DFT results

Crystal, Symmetry, System, Functional, Remark, Result
α-quartz SiO2, P3221, "interstitial F next to interstitial H, charge 0", r2SCAN, such values missed their lab check, O 1s EB(defective) − EB(pristine) in the initial-state picture for an atom 3.5 Å from the defect centre -0.16 eV; O 1s EB(defective) − EB(pristine) in the initial-state picture for an atom 3.8 Å from the defect centre 0.43 eV; O 1s EB(defective) − EB(pristine) in the initial-state picture for an atom 4.2 Å from the defect centre 0.10 eV; O 1s EB(defective) − EB(pristine) in the initial-state picture for an atom 4.3 Å from the defect centre -0.31 eV; O 1s EB(defective) − EB(pristine) in the initial-state picture for an atom 4.5 Å from the defect centre -0.25 eV; O 1s EB(defective) − EB(pristine) in the initial-state picture for an atom 4.6 Å from the defect centre -0.14 eV
monoclinic ZrO2, P21/c, "Ir on Zr's site, charge -1", r2SCAN, such values missed their lab check, "O 1s binding energy shift from the defect-free crystal in the initial-state approximation, for one atom 2.0 Å from the defect centre (lower value of 2 site types at this distance) 0.18 eV; O 1s BE(defective) − BE(pristine), initial state only, single atom, higher-valued of 2 kinds of site at 2.0 Å from the defect centre 0.34 eV; O 1s binding energy shift from the defect-free crystal in the initial-state approximation, for one atom 2.1 Å from the defect centre (lower value of 2 site types at this distance) -0.06 eV; O 1s BE(defective) − BE(pristine), initial state only, single atom, higher-valued of 2 kinds of site at 2.1 Å from the defect centre 0.19 eV; O 1s binding energy shift from the defect-free crystal in the initial-state approximation, for one atom 2.2 Å from the defect centre (lower value of 2 site types at this distance) -0.21 eV; O 1s BE(defective) − BE(pristine), initial state only, single atom, higher-valued of 2 kinds of site at 2.2 Å from the defect centre -0.11 eV"
m-hafnium dioxide, -, "substitutional Sn on the Hf site (SnHf), charge 0", r2SCAN, such values missed their lab check, "initial-state EB(defective) − EB(pristine) for O 1s, averaged over 2 atoms 2.0 Å from the defect center 0.11 eV; O 1s EB(defective) − EB(pristine), initial state only, single atom, 3rd highest value of 3 kinds of site at 2.1 Å from the defect centre 0.01 eV; O 1s BE shift vs. defect-free bulk in the initial-state approximation (single atom 2.1 Å from the defect centre, 2nd highest in value of 3 environments at this distance) 0.07 eV; initial-state O 1s core-level binding-energy shift relative to the perfect crystal (single atom 2.1 Å from the defect center, highest value among 3 inequivalent sites at that distance) 0.21 eV; O 1s EB(defective) − EB(pristine) in the initial-state picture for an atom 2.2 Å from the defect centre 0.12 eV; O 1s EB(defective) − EB(pristine) in the initial-state picture for an atom 2.4 Å from the defect centre -0.22 eV"